## weberite-type La<sub>3</sub>TaO<sub>7</sub>, O vacancy (V<sub>O</sub>), Wyckoff position 16h (0.12, 0.32, 0.53)
r²SCAN with HSE06 band edges results
remark: further charges may be stable; By its imaginary polar vibration the perfect crystal would distort at 0 K, and these numbers are for the undistorted form
unpaired electrons (charge +2): 0.00
unpaired electrons (charge +1): 1
unpaired electrons (charge -1): 1

## monoclinic zirconium dioxide [#14], complex formed by a C substitutional on O and a Sr substitutional on Zr (C<sub>O</sub>–Sr<sub>Zr</sub>)
r²SCAN results
lowest energy found relative to the nearest pair (charge -4, 3.88 Å apart): -0.90 eV
lowest energy found relative to the nearest pair (charge -4, 4.05 Å apart): -0.76 eV
lowest energy found relative to the nearest pair (charge -4, 4.27 Å apart): -0.75 eV
lowest energy found relative to the nearest pair (charge -4, 4.4 Å apart): -0.83 eV
lowest energy found relative to the nearest pair (charge -4, 4.47 Å apart): -0.74 eV
lowest energy found relative to the nearest pair (charge -4, 4.52 Å apart): -0.51 eV

## B-tantala, Cl substitutional on O (Cl<sub>O</sub>), 4e site at (0, 0.1, 0.25), most favorable growth conditions for the defect
r²SCAN with HSE06 band edges results
remark: further charges may be stable
formation energy with Fermi level in mid gap: -0.09 eV

## Ba<sub>4</sub>Sr<sub>8</sub>Ca [#166], (0001) surface, terminated by Ba over Sr, Sr, Sr, Ba and Sr
r²SCAN results
tensile surface stress averaged over directions: 0.3 N/m